Simulation summary

[HSE06 hybrid DFT] Si2CN4 [Aea2], substitutional tin impurity at the silicon site (Sn(Si)): distance from the Sn atom to its nearest neighbour, N (charge 0) = 1.97 Å, displacement of the Sn atom from the lattice site (charge 0) = 0.24 Å, distance from the Sn atom to its nearest neighbour, N (charge -2) = 2.17 Å, displacement of the Sn atom from the lattice site (charge -2) = 0.79 Å